Calculated properties

Within WC, the point defect Zn_Al in B2 NiAl (25% Zn-doped) is found to have a density of states within about 0.4 eV of the Fermi level of 0.495 states/eV per atom.
The point defect N_O (site 2 of 6) in MoW₂O₈ in No. 38 (6.25% N-doped) was studied in MGGAC, where its density of states within about 0.4 eV of the Fermi level equals 0.185 states/eV per atom.